{"compound": "MgHf4InN2", "space_group": "P-6m2", "method": "PET-OMat-S (machine-learned potential)", "shear modulus (VRH average) [GPa]": 67.88, "Hill Young's modulus E_H [GPa]": 171.0, "C11 [GPa]": 232.5, "C12 [GPa]": 71.14, "C13 [GPa]": 67.45, "C33 [GPa]": 193.8}
{"compound": "orthorhombic Nb6TaMo", "space_group": "Cmcm", "method": "PET-OMAD-S (machine-learned potential)", "shear modulus (VRH average) [GPa]": 29.45, "Hill Young's modulus E_H [GPa]": 83.31, "highest zone-center phonon frequency of the computed cell [cm^-1]": 226.2, "ΔH_mix relative to Nb3Mo (I4/mmm) and Nb3Ta (I4/mmm) [meV per atom]": -0.237, "Poisson's ratio (Hill)": 0.414, "v_L (polycrystal) [km s⁻¹]": 4.480}
{"compound": "monoclinic ZnCd5Se3TeS2", "space_group": "Pm", "method": "PET-MAD-S 1.6 (machine-learned potential)", "shear modulus (VRH average) [GPa]": 17.23, "Hill Young's modulus E_H [GPa]": 46.41, "highest zone-center phonon frequency of the computed cell [cm^-1]": 282.5, "ΔH_mix relative to ZnCd5Se3Te3 (Pm) and ZnCd5Se3S3 (Pm) [meV per atom]": 11.87, "Poisson's ratio (Hill)": 0.347, "v_L (polycrystal) [km s⁻¹]": 3.715}
{"compound": "monoclinic Mn3Fe9Co2Ni", "space_group": "Cm", "method": "MACE-MPA-0 (machine-learned potential)", "shear modulus (VRH average) [GPa]": 54.64, "Hill Young's modulus E_H [GPa]": 135.6, "highest zone-center phonon frequency of the computed cell [cm^-1]": 204.1, "ΔH_mix relative to MnFe3Ni (R3m) and MnFe3Co (R3m) [meV per atom]": 3.965, "Poisson's ratio (Hill)": 0.241, "v_L (polycrystal) [km s⁻¹]": 4.346}
{"compound": "YAgS2", "space_group": "P-421m", "method": "PET-OMat-S (machine-learned potential)", "shear modulus (VRH average) [GPa]": 31.58, "Hill Young's modulus E_H [GPa]": 81.31, "C11 [GPa]": 104.4, "C12 [GPa]": 50.93, "C13 [GPa]": 44.34, "C33 [GPa]": 89.17}
{"compound": "monoclinic Hf2SnSSe5", "space_group": "Cm", "method": "SevenNet-0+D3(BJ) (machine-learned potential)", "shear modulus (VRH average) [GPa]": 16.03, "Hill Young's modulus E_H [GPa]": 40.71, "Poisson's ratio (Hill)": 0.270}
{"compound": "YGa2AlN4", "space_group": "Pmm2", "method": "PET-MAD-S 1.6 (machine-learned potential)", "shear modulus (VRH average) [GPa]": 74.92, "Hill Young's modulus E_H [GPa]": 195.2, "Poisson's ratio (Hill)": 0.303}
{"compound": "tetragonal Ag4TeSe5", "space_group": "I4/m", "method": "PET-OMat-S (machine-learned potential)", "shear modulus (VRH average) [GPa]": 19.81, "Hill Young's modulus E_H [GPa]": 53.46, "C11 [GPa]": 82.72, "C12 [GPa]": 41.89, "C13 [GPa]": 41.76, "C33 [GPa]": 125.3}
{"compound": "Ca3Ag3AsSb2", "space_group": "P-62m", "method": "PBEsol", "shear modulus (VRH average) [GPa]": 36.10, "Hill Young's modulus E_H [GPa]": 90.64, "C11 [GPa]": 107.4, "C12 [GPa]": 38.83, "C13 [GPa]": 39.66, "C33 [GPa]": 105.0}
{"compound": "monoclinic Cu3GaAl2Se6", "space_group": "C2", "method": "PET-OMAD-S (machine-learned potential)", "shear modulus (VRH average) [GPa]": 26.88, "Hill Young's modulus E_H [GPa]": 71.37, "Poisson's ratio (Hill)": 0.328}
{"compound": "tetragonal Zr3Fe2Au", "space_group": "P4/mmm", "method": "MACE-MPA-0 (machine-learned potential)", "shear modulus (VRH average) [GPa]": 36.01, "Hill Young's modulus E_H [GPa]": 99.11, "C11 [GPa]": 196.6, "C12 [GPa]": 70.33, "C13 [GPa]": 114.3, "C33 [GPa]": 236.2}
{"compound": "triclinic AlGa3Bi4S8", "space_group": "P-1", "method": "MACE-MPA-0 (machine-learned potential)", "shear modulus (VRH average) [GPa]": 23.10, "Hill Young's modulus E_H [GPa]": 62.80, "highest zone-center phonon frequency of the computed cell [cm^-1]": 348.8, "ΔH_mix relative to AlBiS2 (C2/c) and GaBiS2 (C2/c) [meV per atom]": -2.237, "Poisson's ratio (Hill)": 0.359, "v_L (polycrystal) [km s⁻¹]": 4.194}